Computed values

| crystal | space group | method | average surface energy of the equilibrium crystal shape [J m⁻²] | largest {hkl} Wulff area fraction [%] | flatness of the equilibrium crystal habit | elongation of the equilibrium crystal shape | equilibrium crystal shape (ECS) sphericity Ψ | formation energy of a 5-nanometer particle [eV atom⁻¹] |
|---|---|---|---|---|---|---|---|---|
| Ni2Co3Y | P6/mmm | r2SCAN | 2.06 | 31 | 1 | 1.14 | 0.97 | 0.070 |